HSE06-D3(BJ)//r²SCAN+rVV10 gives an inhibitor layer of pyridine (bound by pyridine + H* → C5H6N*) on a-WO₃ surface (4.1 OH nm⁻²) representing the native oxide of tungsten (1.46 nm² supercell) (remark: r2SCAN+rVV10 missed its lab check on layers' densities and losses; one more molecule would fit; one patch of a glass that a learned potential made; this layer may not form) a reaction energy per added molecule (from 0.7 to 1.4 per nm²) of -1.09 eV and a reaction energy per added molecule (from 1.4 to 2 per nm²) of -0.94 eV.
LAK on r²SCAN geometries gives an O atom (bonded to 3 Ga; 3.04 Å from the defect) at an O vacancy holding two H (charge 0; as two H on metals; the missing O was bonded to 3 Zn; nearest metals Zn at 1.6 Å, Zn at 2.1 Å, Zn at 2.3 Å, Zn at 3.1 Å and In at 3.7 Å) in a-InGaZnO₄ (cooling rate 270 K/ps) (remark: such values missed their lab check; a learned potential made the glass) a quadrupole coupling C_Q of ¹⁷O of 4.99 MHz.